DFT results

crystal, space group, case, method, remark, result
HfO2/SiO2 on s-Si0.75Ge0.25(001) (pseudomorphic to Si), -, "Si atom (bonded to 1 Cl at 2.08 Å, 2 Ge at 2.34 Å and 1 Si at 2.46 Å; bonded to the added Cl; 0.8 Å into the Si0.75Ge0.25 from the Si0.75Ge0.25/SiO2 interface at the channel's lower face) at a Si dangling bond (backed by two Ge and one Si) with added Cl (charge 0; 0.1 Å into the Si0.75Ge0.25 from the Si0.75Ge0.25/SiO2 interface at the channel's lower face) in a stack", HSE06 ΔSCF, atoms' shifts narrowly missed their lab check; one small model of the interface; the alloy is an ordered stand-in; the frozen core made Si's shifts 12% too large in test molecules, ΔEB(Si 2p) relative to the same atom in the defect-free system 0.76 eV
monoclinic HfO2(001) on amorphous SiO2, -, Si atom (bonded to 4 O at 1.58 to 1.79 Å; 2.3 Å from the defect's centre; 6.2 Å into the amorphous SiO2 from the other interface) at an O vacancy (charge +2; 6.2 Å into the amorphous SiO2 from the interface) in a stack, r²SCAN ΔSCF on HSE06 geometries, atoms' shifts narrowly missed their lab check; one small model of the interface; includes a wider rearrangement of the stack; not converged with the cell's size; the frozen core made Si's shifts 12% too large in test molecules, ΔEB(Si 2p) relative to the same atom in the defect-free system 1.74 eV
model of the nitrided Si(001)–SiO2 interface, -, "Si atom (bonded to 1 F at 1.61 Å and 3 Si at 2.33 to 2.37 Å; bonded to the added F; 0.6 Å into the Si from the interface) at a Si dangling bond (backed by three Si, a model of the Pb1 centre) with added F (charge 0; at the interface) in a stack", HSE06 ΔSCF, atoms' shifts narrowly missed their lab check; one small model of the interface; the frozen core made Si's shifts 12% too large in test molecules, Si 2p BE shift (zero at the mean line inside defect-free Si) 1.18 eV
4H-SiC, P63mc, "P on C's site next to Si on C's site, 4H polytype, charge +1, on the C site with 4 Si at 1.88 to 1.90 Å and the C site with 4 Si at 1.89 Å, atom: Si with 4 Si at 2.14 to 2.15 Å, part of the defect", HSE06 ΔSCF on r²SCAN geometries, such values missed their lab check; the frozen core may make Si's shifts 10 to 20% too large, Si 2p XPS chemical shift vs. the mean of all silicon sites in the defect-free crystal -2.61 eV
4H-SiC/SiO2 heterostructure formed on the polar faces, -, "Si atom (bonded to 3 C at 1.75 to 1.80 Å; 3.6 Å from the defect's centre; 1.2 Å into the 4H-SiC from the interface at the Si face (0001) of 4H-SiC) at a C dangling bond (backed by three Si, a C adatom over a second-layer C) with N in place of the C (charge 0; 0.3 Å into the amorphous SiO2 from the interface at the Si face (0001) of 4H-SiC) in a stack", HSE06 ΔSCF, atoms' shifts narrowly missed their lab check; one small model of the interface; atoms move off their sites; the frozen core made Si's shifts 12% too large in test molecules, ΔEB(Si 2p) relative to the same atom in the defect-free system 0.62 eV
bilayer of a-SiO2 on top of a-InGaZnO4, -, Si atom (bonded to 3 O at 1.58 to 1.69 Å and 1 Si at 2.39 Å; 1.4 Å from the defect's centre; 2.0 Å into the amorphous SiO2 from the interface) at an O vacancy (charge 0; 3.2 Å into the amorphous SiO2 from the interface) in a stack, PBEsol ΔSCF on HSE06 geometries, atoms' shifts narrowly missed their lab check; one small model of the interface; the frozen core made Si's shifts 12% too large in test molecules, ΔEB(Si 2p) relative to the same atom in the defect-free system -0.53 eV; Si 2p initial-state shift referenced to the same atom without the defect -0.11 eV; final-state (screening) contribution to the Si 2p binding energy shift relative to the same atom in the defect-free structure -0.42 eV
Si4O5N2 on (001)-oriented Si, -, Si atom (bonded to 2 O at 1.62 to 1.63 Å and 2 Si at 2.37 to 2.42 Å; bonded to the added O; 0.9 Å into the Si from the interface) at a regular Si-Si bond with added O (charge 0; 0.9 Å into the Si from the interface) in a stack, PBEsol ΔSCF on HSE06 geometries, atoms' shifts narrowly missed their lab check; one small model of the interface; the frozen core made Si's shifts 12% too large in test molecules, "Si 2p BE shift (zero at the mean line inside defect-free Si) 1.67 eV; Si 2p core-level shift in the initial-state approximation, relative to the average for atoms inside the silicon in the absence of the defect 1.03 eV; Si 2p final-state shift, referenced to the mean peak position in the interior of the pristine Si 0.64 eV"